the reaction Ru(acac)3* + O* → Ru(acac)2* + CH3C(O)2CHC(CH3)O* on Ru(0001) (acac: acetylacetonate) was studied in harmonic transition-state theory on r²SCAN+rVV10//rev-vdW-DF2 (remark: the same calculation in rev-vdW-DF2 missed its lab check on barriers; an adsorbed state has a lower form, perhaps behind a barrier; the saddle is only one stage's, and another may be higher; a lower minimum lies just before the saddle; DFT didn't follow the whole path), where its log10 of the forward rate constant in site⁻¹ s⁻¹ at 200 °C and unit coverages equals 1.9, its log10 of the forward rate constant in site⁻¹ s⁻¹ at 300 °C and unit coverages equals 3.8 and its log10 of the forward rate constant in site⁻¹ s⁻¹ at 400 °C and unit coverages equals 5.2.
Within harmonic transition-state theory on r²SCAN+rVV10//rev-vdW-DF2, the reaction AlF2* → AlF* + F* on Mo(321) (remark: the same calculation in rev-vdW-DF2 missed its lab check on barriers) is found to have a log10 k_f(200 °C) in s⁻¹ of 11.6, a log10 k_f(300 °C) in s⁻¹ of 11.7, a log10 k_f(400 °C) in s⁻¹ of 11.8 and a log10 of the reverse rate constant in s⁻¹ at 300 °C, per site at unit coverages of 8.6.